Computed values

DFT (r2SCAN) predicts that the Y2Sc2Zr2BeB11 (11-3) surface (Pm, No. 6) has an E_surf of 2.2 J/m^2.
DFT (r2SCAN) gives LuHfN2 (R-3m) a volumetric mass density of 12.85 g/cc, a formation energy ΔE_cp relative to the most competing phases of -9 meV/atom, a cohesive energy (E_coh) of 7.10 eV per atom and a N(E_F) of 0.21 per eV per atom.
DFT (r2SCAN) predicts that the SnGe7B24 (011) surface (Cm, No. 8) has an E_surf of 2.0 J/m^2.
DFT (r2SCAN) predicts that the (10-14) surface of TaNb2Mo3 (P-3m1) has an E_vac − E_F of 3.9 eV.
DFT (r2SCAN) gives the Hf2TiPt3Zn3 (130) surface (Cmcm, No. 63) an E_vac − E_F of 4.2 eV.
DFT (r2SCAN) predicts that ZnGa2As2S (Imm2, No. 44) has a volumetric mass density of 4.92 g/cc, a formation energy ΔE_cp relative to the most competing phases of 51 meV/atom and a cohesive energy (E_coh) of 3.22 eV per atom.
DFT-PBEsol gives TcGe2 (I4/mmm, No. 139) a V/N of 15 Å3/atom.
linear response in PBEsol predicts that Pd4Be7Si (P-3m1, No. 164) has an electron-phonon coupling strength of 0.52.
DFT (r2SCAN) predicts that ZnTcO3 (Pca21, No. 29) (temperature: 300) (remark: without scattering by spins) has a max. principal κ_L (300 K, BTE, r2SCAN) of 3.82 W/(m K), an average LTC at 300 K excluding isotope scattering, from r2SCAN Boltzmann transport calculations of 3.67 W/(m K), an aa component of the lattice thermal conductivity tensor at 300 K (BTE with r2SCAN force constants) of 3.53 W/(m K), a phonon thermal conductivity along b at 300 K from r²SCAN Boltzmann transport calculations of 3.54 W/(m K) and a c-axis lattice thermal conductivity at 300 K from the Boltzmann transport equation with r2SCAN of 3.82 W/(m K).
hybrid DFT (HSE06) gives Ba3(AsO4)2 (R-3m) a static ε_r of 22.
HSE06, on the structure from r²SCAN+U gives Magnéli phase Ti5O9 an electronic contribution to the dielectric constant of 6.94.
r²SCANh predicts that NbVO4 (P21212, No. 18) has a calculated minimum vertical gap between the valence and conduction bands of 1.25 eV, a volumetric mass density of 5.28 g/cc and a formation energy ΔE_cp relative to the most competing phases of 45 meV/atom.